Within PET-OMAD-S (machine-learned potential), the (110) surface plane of chalcopyrite copper gallium diselenide (thickness t = 4.0 Å) is found to have a surface formation energy of 0.35 J/m2.
The (11-20) surface plane of CdZn2Te3 [P3m1, trigonal] (thickness t = 8.7 Å) was studied in SevenNet-0 (machine-learned potential), where its surface formation energy equals 0.17 J/m2.
The (100) surface of NiCu2 [Immm] (6.2 Å film) was studied in r2SCAN (remark: doubtful: it includes the strain energy of another functional's geometry), where its surface formation energy equals 2.07 J/m2.
The (010) surface plane of BiSb3Se2Te4 [Cm, monoclinic] (thickness t = 6.3 Å) was studied in PET-OMat-S (machine-learned potential), where its surface formation energy equals 0.27 J/m2.
The (10-10) surface plane of wurtzite aluminum phosphide (thickness t = 13.4 Å) was studied in LDA, where its surface formation energy equals 0.96 J/m2.
The (110) surface of Fe3Sn [Fm-3m] (6.3 Å film) was studied in CHGNet 0.3.0 (machine-learned potential), where its surface formation energy equals 0.84 J/m2.
Within PBE, the (100) surface plane of BaIn4 [I4/mmm, tetragonal] (thickness t = 7.4 Å) (remark: doubtful: it includes the strain energy of another functional's geometry) is found to have a surface formation energy of 0.42 J/m2.
The (110) surface plane of bcc niobium (thickness t = 14.0 Å) was studied in PBE, where its surface formation energy equals 2.07 J/m2. Measurements on Nb (Im-3m) find a mean surface energy of 2.1 J/m² (high temperature, near melting point).
The (100) surface plane of Ru3Ga [I4/mmm, tetragonal] (thickness t = 5.6 Å) was studied in r2SCAN, where its surface formation energy equals 2.61 J/m2.
Within MACE-MPA-0 (machine-learned potential), the (100) surface plane of barium hydride [Pnma, orthorhombic] (thickness t = 13.3 Å) is found to have a surface formation energy of 0.44 J/m2.
Within SevenNet-0 (machine-learned potential), the (100) surface plane of CoPtNi2Si4 [P2_1/m, monoclinic] (thickness t = 7.7 Å) is found to have a surface formation energy of 1.02 J/m2.
The (11-20) surface plane of ordered Sc0.75In0.25N [R-3m, rhombohedral] (thickness t = 4.8 Å) was studied in PBEsol, where its surface formation energy equals 2.78 J/m2.